When the reaction [C4H7O2]* + Ru(tmm)(CO)3 → [C4H7O2]Ru(tmm)(CO)2* + CO (Ru(tmm)(CO)3 = tricarbonyl(trimethylenemethane)ruthenium) at a full inhibitor layer of butanoic acid (bound by nPrCOOH + OH* → C4H7O2* + H2O; 3.4 per nm²) on a-SiO2 with a surface OH coverage of 4.1 per nm² (slab cell with a surface area of 1.45 nm²) is calculated with r2SCAN+rVV10 (remark: an unconfirmed saddle; one patch of a glass that a learned potential made; the slab has a lower form), the Bader net atomic charge of the reacting O at the saddle point is -1.22 e, the Bader net atomic charge of the reacting Ru at the saddle point is 0.90 e and the Bader net atomic charge of the reacting C at the saddle point is 1.17 e.